Calculated properties

The reaction O-[C3H9Si]* + MoCl5 → O-MoCl4* + [C3H9Si]Cl at a full inhibitor layer of (dimethylamino)trimethylsilane (bound by SiMe3(NMe2) + H* → SiC3H9* + C2H7N; 2.8 per nm²), less one molecule per cell, on amorphous SiO<sub>2</sub> with 4.1 OH/nm² (A = 1.45 nm², P = 10 Pa) was studied in transition-state theory on optB88-vdW//r²SCAN+rVV10 (remark: not checked against measurements; an unconfirmed saddle; one patch of a glass that a learned potential made; the slab has a lower form; with estimated vibrations), where its log10 of the net rate per site in s⁻¹ at 250 °C, for this reaction in the absence of competing ones equals -10.3, its log10 of the net rate per site in s⁻¹ at 400 °C, for this reaction in the absence of competing ones equals -8.2 and its log10 of the net rate per site in s⁻¹ at 550 °C, for this reaction in the absence of competing ones equals -6.8.
The reaction Ru(EtCp)* + H2 → RuH(EtCp)* + H* (with that H on an atom that held the fragment) on amorphous Si3N4 with 4.3 NH2 and 4.3 NH per nm², carrying the product of N-H* + Ru(EtCp)(dmpd) → N-Ru(EtCp)* + Hdmpd (A = 1.16 nm², P = 10 Pa) was studied in transition-state theory on optB88-vdW//r²SCAN+rVV10 (remark: not checked against measurements; a higher saddle may lie on the way; an unconfirmed saddle; from a constrained structure, not a true saddle; includes a rearrangement of the surface; its edge-sharing tetrahedra may be unusually reactive; one patch of a glass that a learned potential made; the precursor's own reaction is doubtful; the product can fall back, so it assumes a further step that takes 1 s; the reference surface relaxed to a lower form; the slab has a lower form), where its log10 of the net rate per site in s⁻¹ at 150 °C, for this reaction in the absence of competing ones equals -10.9, its log10 of the net rate per site in s⁻¹ at 250 °C, for this reaction in the absence of competing ones equals -10.9, its log10 of the net rate per site in s⁻¹ at 350 °C, for this reaction in the absence of competing ones equals -10.9 and its log10 of the net rate per site in s⁻¹ at 450 °C, for this reaction in the absence of competing ones equals -10.9.